Computed values

| formula | symmetry | method | electron effective mass [m_e] | experimental value |
|---|---|---|---|---|
| Rb2FeSbF6 | I4/mmm | r²SCAN+U | 19.00 | - |
| AuNiRb$_{2}$Br$_{6}$ | I4/mmm | r²SCAN+U+rVV10 | 1.50 | - |
| SnK$_{2}$S$_{4}$ | C2/m | r²SCAN+rVV10 | 0.84 | - |
| zinc selenide | P4$_{2}$/mnm | r²SCAN | 0.15 | ZnSe (F-43m): electron mass 0.14 m_e (298 K) |
| NH$_{4}$VBr$_{3}$ | P6$_{3}$ | r²SCAN+U+rVV10 | 6.00 | - |
| CrV(PO4)2F2 | P-1 | r²SCAN+U | 5.40 | - |
| HoNd$_{2}$Na$_{3}$Se$_{6}$ | C2/m | r²SCAN+rVV10 | 0.50 | - |
| C$_{5}$H$_{5}$O$_{2}$N$_{3}$ | P2$_{1}$/m | r²SCAN+rVV10 | 2.60 | - |
| TiYCe$_{2}$N$_{5}$ | Cmc2$_{1}$ | r²SCAN | 5.60 | - |
| C15H12CdN4O4 | P-1 | r²SCAN+rVV10 | 17.00 | - |
| MnLuRbTe$_{3}$ | Cmcm | r²SCAN+rVV10 | 1.80 | - |
| wurtzite-derived MoZn$_{3}$N$_{4}$ | - | r²SCAN | 2.00 | - |
| PbTl$_{2}$I$_{2}$Cl$_{2}$ | I4/mmm | r²SCAN+rVV10 | 0.52 | - |
| Y$_{2}$K$_{3}$SbTe$_{6}$ | C2/m | r²SCAN+rVV10 | 1.50 | - |
| Li3AlF6 | Pna21 | r²SCAN | 0.70 | - |
| CaP$_{4}$O$_{11}$ | P2$_{1}$/c | r²SCAN | 0.59 | - |